crystal & space group & system & method & remark & result \\
\hline
intermetallic Zr$_{3}$Ni$_{6}$Be$_{2}$ & Im$\bar{3}$m, No. 229 & (321) facet, without spin polarization & DFT-r2SCAN & - & surface energy γ 2.38 J m-2 \\
Li2CuN & P-3m1 & - & DFT-HSE06 & - & calculated smallest direct gap 0.97 eV \\
Ba12Ag6Sn & Im-3 & - & r2SCAN+rVV10 & - & elongation of the equilibrium morphology 1; equilibrium morphology flatness 1; weighted surface energy of the Wulff shape 0.53 J m-2; sphericity (Wulff construction) 0.98 \\
nickel zinc silicide Ni$_{8}$Zn$_{3}$Si$_{13}$ & F$\bar{4}$3m, No. 216 & - & DFT-r2SCAN & - & crystal density 5.43 g/cm3; energy relative to the most stable decomposition products 10 meV per atom; cohesive energy 4.62 eV per atom; Fermi-level density of states 0.23 per eV per atom \\
As1 P3 S6 & Pc, No. 7 & (010) facet, against: water & band alignment (HSE06, as a correction to r2SCAN+rVV10) & - & height of the HSE06 conduction band edge above the water reduction level at pH 7 0.66 eV; HSE06 driving force for water oxidation at pH 7 1.04 eV; minimum HSE06 band-edge margin of the lowest-energy surface for straddling the water redox potentials at neutral pH 0.66 eV \\
strontium manganese iron oxide Sr$_{6}$Mn$_{2}$Fe$_{2}$O$_{13}$ & P4/mmm, No. 123 & - & DFT-r2SCAN & - & shear modulus μ 76 GPa; Young's modulus (Y) 192 GPa \\
BaTeI & Immm & - & r2SCAN+rVV10 & - & average volume per atom 43.3 Å³/atom \\
Ca6 Mn1 O24 Zn1 Zr8 & R3, No. 146 & - & DFT-r2SCAN & - & K$_{0}$ 143 GPa \\
scandium indium sulfide ScInS$_{3}$ & P3m1, No. 156 & - & r2SCAN+rVV10 & - & net magnetization 0.00 Bohr magnetons per atom \\
CsPt5IrTe2S10 & P2/m & - & a learned potential, on slabs that it relaxed and DFT didn't & - & average surface energy of the equilibrium crystal shape from slabs relaxed with a machine-learned potential rather than DFT 0.30 J m-2; area fraction of the dominant facet family in the Wulff shape (MLIP-relaxed slabs, no DFT relaxation) 72 %; flatness of the Wulff polyhedron based on surface slabs relaxed only with a machine-learned force field 6.01; equilibrium morphology elongation (slabs optimised with an ML potential, not with DFT) 1.01; Wulff shape sphericity (MLIP-relaxed slabs, no DFT relaxation) 0.57 \\
Cs1 Hf2 Se1 Te3 & R$\bar{3}$m, No. 166 & - & r2SCAN+rVV10 & - & K$_{0}$ 28 GPa \\
magnesium zinc oxide Mg$_{3}$Zn$_{11}$O$_{14}$ & P3, No. 143 & - & r2SCAN+rVV10 & - & formation energy -1.93 eV per atom \\
Ag5 Bi1 Cs8 K4 Li1 Ta5 Te24 & F222, No. 22 & - & r2SCAN+rVV10 & - & net magnetization 0.00 Bohr magnetons per atom \\
Cl1 Hf1 O5 Y1 Zr1 & P2$_{1}$/c, No. 14 & - & r2SCAN+rVV10 & - & crystal density 6.49 g/cm3; energy relative to the most stable decomposition products 29 meV per atom; cohesive energy 7.31 eV per atom \\
As1 O8 Sr3 V1 & R3, No. 146 & - & DFT-r2SCAN & - & shear modulus μ 41 GPa; Young's modulus (Y) 107 GPa \\
thorium zinc gallium silicide Th$_{8}$Zn$_{5}$Ga$_{3}$Si$_{10}$ & P3m1, No. 156 & (0001) facet & DFT-r2SCAN & on the second side of (0001), next to Ga and Si & dissociative adsorption barrier of gas-phase H$_{2}$ (r2SCAN) 1.37 eV; E$_{TS}$ for H$_{2}$ dissociation in r2SCAN 1.37 eV; adsorption energy ΔE$_{ads}$ of H$_{2}$ dissociated into neighboring fragments, calculated with r2SCAN 0.31 eV \\